First-principles data

Q: What does r²SCAN give for AlZn₄Au₅ (P4/mmm)?
A: The density of states at the Fermi level with spin-orbit coupling is 0.24 per eV per atom.